Simulation summary

According to a mean-field microkinetic model on r2SCAN+rVV10//rev-vdW-DF2 (worse than guessing on published processes), Ir thermal ALD (CpIr(C2H4)2/purge/H2O2/purge) on Ir(111) (doses: 10 Pa for 2 s then 100 Pa for 10 s, with 5 s purges) (remark: this model missed its lab check; the model has no sink for the precursor's carbon, so any that stays limits growth; no growth of Ir, with solid IrO2 favoured; that may be false, as this functional puts deposition too far uphill; a gap in growth may be false, as a full layer can jam in the model) has a net Ir atom uptake per ALD cycle at 300 °C of 0.00 atoms/nm². According to r2SCAN+rVV10, WSe2 (2H, freestanding monolayer, 2% biaxial tension) with Nb in place of one W atom (remark: not checked against measurements) has a neutral formation energy from bcc Nb and bcc W of -1.11 eV. According to ωB97M-V/SMD//B3LYP-D4, the first intermediate in the aqueous cleavage of the Si-Si bond of SiF-Si under the dimer of a nine-atom cage cut from Si(100) and capped with H (a cluster model of silicon) by HF2⁻ (3 further explicit waters, etchant at 1 mol/L, associative path; at this point: adduct) has a bond order (Wiberg) of the Si–Si linkage to the departing fragment of 0.92, an IAO atomic charge at the Si centre of 0.80 e and a leaving-silicon IAO charge of 0.17 e. At the HSE06-D3(BJ)//r2SCAN+rVV10 level, MoO2Cl2 adsorbed on a full inhibitor layer of bis(dimethylamino)dimethylsilane (bound by SiMe2(NMe2)2 + H* → SiC4H12N* + C2H7N; 3.1 per nm²) on amorphous Ta2O5 with 4.7 OH/nm² (1.27 nm² surface unit cell) (remark: not checked against measurements; one patch of a glass that a learned potential made; the slab has a lower form) shows a ΔE_ads for the molecularly adsorbed state (negative = stable) of -0.92 eV.